Calculated properties

We ran HSE on N on O's site with added H near the interface of amorphous Al2O3 on amorphous InGaZnO4 (0.6 Å into the amorphous InGaZnO4 from interface 2) (remark: one site in one model; includes a wider rearrangement of the stack; an unsure charge correction; its depth differs with its charge; the passivant doesn't stay bonded at the defect; not checked against measurements) and found that its binding energy (positive if bound) relative to interstitial H 4.7 Å into the amorphous InGaZnO4 (Fermi level at the VBM of amorphous InGaZnO4) is -0.67 eV and its binding energy (positive if bound) relative to interstitial H 4.7 Å into the amorphous InGaZnO4 (Fermi level at mid-gap of amorphous InGaZnO4) is -0.67 eV.